alpha-K₃NiO₂, Hᵢ× defect, 24-atom cell, chemical potentials of the pure elements by r2SCAN+rVV10 (remark: doubtful: it includes the strain energy of another functional's geometry) => ΔEf 0.16 eV
ordered AlP₀.₅Sb₀.₅ (110) surface (Pmc2₁, #26), film thickness 10.6 Å by DFT-LDA => ionization energy 5.41 eV
SrAu₂Ga intermetallic (P6₃/mmc, #194), Pt(Au) defect, 1 of 16 replaced by DFT (PBEsol) => substitutional energy -0.46 eV
Ni₂AgCuIn₈ intermetallic (P422, #89), (110)-oriented surface, film thickness 4.6 Å by HISS => calculated band-gap energy 0.00 eV